tetragonal intermetallic RuCuAl$_{3}$ (110) (I4mm) (8.8-Å-thick slab) was studied in r²SCAN+rVV10 (remark: doubtful: it includes the strain energy of another functional's geometry), where its E$_{surf}$ equals 1.6 J/m2.

Indium-site tin (Sn$_\text{In}$) (next to 1 As and 3 Sb) in rhombohedral In$_{3}$AlAs$_{2}$Sb$_{2}$ (R3m) (1/12 substitution) was studied in GGA-PBEsol (remark: doubtful), where its ΔE$_{sub}$ equals 0.5 eV.

tetragonal intermetallic NbWMo$_{3}$ (100) (I4mm) (6.3-Å-thick slab) was studied in PET-MAD-S 1.6 (machine-learned potential) (remark: doubtful: the cells may differ in a second way, such as a distortion that only some of them made, so their differences needn't come from the stated change), where its E$_{surf}$ equals 3.4 J/m2.

Yttrium-site hafnium (Hf$_\text{Y}$) in hexagonal yttrium platinum phosphide YPtP (P-6m2) (1/12 substitution) was studied in GGA-PBEsol, where its density of states within about 0.4 eV of the Fermi energy equals 0.391 states/eV per atom.

hexagonal intermetallic Hf$_{3}$AuCu$_{2}$Zn$_{3}$ (P-62m) was studied in optB88-vdW, where its density of states within about 0.2 eV of the Fermi energy equals 0.655 states/eV per atom.

Within HSE, rhombohedral aluminum sulfide Al$_{2}$S$_{3}$ (R-3c) is found to have a bulk modulus B of 110 GPa.

A (110) film of intermetallic CrMnAl$_{2}$ (about 10 Å thick, with gallium in place of the outermost aluminum) was studied in PBEsol+DMFT, where its largest long-lived d-shell local moment in the paramagnetic state equals 0.588 μ_B, its instantaneous d-shell moment (maximum over sites) equals 2.149 μ_B and its quasiparticle mass enhancement equals 1.454.

trigonal Zr$_{2}$NbCN$_{2}$ (10-10) (P-3m1) (11.1-Å-thick slab) was studied in r²SCAN+SOC, where its work function Φ equals 3.4 eV.

tetragonal niobium nickel silicide NbNiSi$_{2}$ (100) (P4/nmm) (3.5-Å-thick slab) was studied in TM (remark: doubtful), where its density of states within about 0.2 eV of the Fermi energy equals 0.600 states/eV per atom.

A neutral sulfur monovacancy (V$_\text{S}$) (next to 3 Zr) in rhombohedral zirconium niobium sulfide Zr$_{3}$NbS$_{8}$ (R-3m) (supercell size: 24 atoms) was studied in rVV10, where its average outward displacement of the defect's nearest neighbors equals 0.032 Å and its maximum host-atom displacement equals 0.052 Å.

orthorhombic zinc telluride ZnTe (010) (Pmmn) (13.2-Å-thick slab) was studied in BEEF-vdW, where its theoretical E$_{gap}$ equals 1.5 eV. Measurements on bulk ZnTe (zinc blende, F-43m) find a band gap of 2.25 eV.

Within optPBE-vdW, tetragonal intermetallic MnNi$_{2}$Al$_{3}$ (110) (P4/mmm) (4.0-Å-thick slab) is found to have a work function Φ of 4.7 eV.

hexagonal intermetallic Hf$_{2}$Cr$_{3}$Ir (P6$_{3}$/mmc) was studied in PET-OMat-S (machine-learned potential), where its elastic modulus C$_{44}$ equals 67.51 GPa and its Poisson's ratio from the Hill-averaged bulk and shear moduli equals 0.352.

Within HSE, CsInBr3 (P-1) is found to have a theoretical minimum vertical band gap of 3.723 eV.

The (110) surface of Nb3Ni2 (I4/mmm) (9.0 Å film) was studied in MACE-MPA-0 (machine-learned potential), where its E$_{surf}$ equals 2.0 J/m2.

monoclinic intermetallic Zr$_{3}$NbBi (100) (C2/m) (10.9-Å-thick slab) was studied in HSE, where its theoretical E$_{gap}$ equals 0.0 eV.

tetragonal intermetallic V$_{4}$Fe$_{5}$Al (101) (P4/mmm) (11.1-Å-thick slab) was studied in r²SCAN+rVV10 (remark: doubtful), where its work function Φ equals 4.0 eV.

Within HSE, Ca substituting for Zr in ZrO2 (P42/nmc) (1 in 16) (remark: doubtful: it includes the strain energy of another functional's geometry) is found to have a ΔE$_{sub}$ of 8.8 eV.

Within optB88-vdW, a neutral zinc-on-yttrium antisite (Zn$_\text{Y}$) (next to 2 Se, 3 Te and 1 Zn) in rhombohedral Y$_{8}$ZnTe$_{4}$Se$_{3}$ (R-3m) (supercell size: 32 atoms) is found to have a density of states within about 0.4 eV of the Fermi energy of 0.428 states/eV per atom.

Within GGA-PBEsol, monoclinic YbHO$_{2}$ (P2$_{1}$/m) is found to have a cell volume per atom of 10 Å³/atom.

tetragonal calcium rhodium germanide CaRh$_{2}$Ge$_{2}$ (100) (I4/mmm) (8.2-Å-thick slab) was studied in DFT-LDA, where its density of states within about 0.2 eV of the Fermi energy equals 0.437 states/eV per atom.

Within HSE, monoclinic Sn$_{2}$SiTeSe$_{2}$S (Cm) is found to have a heat of formation of -0.4 eV/atom.

Within LDA (VWN), trigonal strontium lead telluride Sr$_{5}$PbTe$_{6}$ (P-31m) (remark: doubtful: it includes the strain energy of another functional's geometry) is found to have a mixing enthalpy with respect to P63/mmc SrTe and P63/mmc PbTe of 4.412 meV per atom.

Within mBEEF, Ga substituting for Ge (5-fold site) in BaPtGe3 (I4mm) (1 in 15) is found to have a density of states within about 0.4 eV of the Fermi energy of 0.342 states/eV per atom.

Within r²SCAN, the (010) surface of Zn5SeTe4 (Cm) (6.4 Å film) is found to have an electron affinity χ of 3.6 eV.

monoclinic gallium aluminum antimonide Ga$_{3}$Al$_{2}$Sb$_{5}$ (100) (C2) (14.5-Å-thick slab) was studied in HSE, where its electron affinity χ equals 4.3 eV.

Within r²SCAN, Fe substituting for Ir in Mo2Ir3Rh3 (P-6m2) (1 in 9) is found to have a lattice constant a of 5.469 Å, a unit cell dimension c of 4.358 Å, a ⟨d⟩ from the doped site to its 12 NNs of 2.695 Å and a lattice volume change on a per-atom basis of -0.604 %.

Within SCAN+rVV10, tantalum-site zirconium (Zr$_\text{Ta}$) (next to 6 Mo and 2 Ta) in trigonal intermetallic Ta$_{2}$Mo (P-3m1) (1/24 substitution) is found to have a density of states within about 0.4 eV of the Fermi energy of 0.983 states/eV per atom.

Within MS-PBEl, a neutral lutetium monovacancy (v$_\text{Lu}$) in tetragonal LuVNO (P4/mmm) (relative to the pure elements, supercell of 32 atoms) (remark: doubtful: it includes the strain energy of another functional's geometry) is found to have a ΔE$_{f}$ of 6.3 eV.

orthorhombic Ga$_{2}$AlN$_{2}$P (100) (Imm2) (5.1-Å-thick slab) was studied in GGA-PBEsol, where its E$_{surf}$ equals 1.2 J/m2.

Within r²SCAN, the (110) surface of ScPtAgIn (F-43m) (7.0 Å film) (remark: doubtful) is found to have a density of states within about 0.2 eV of the Fermi energy of 0.471 states/eV per atom.

Within r²SCAN+rVV10, monoclinic PbSnSTe (010) (Cm) (6.4-Å-thick slab) is found to have an E$_{vac}$ − E$_{VBM}$ of 4.6 eV.